- CaPtAl, (100)-oriented film, thickness ≈ 7 Å, Si substituted for the outermost Al: HSE06 density of states N(E) averaged over approximately EF ± 0.2 eV 0.272 states/eV per atom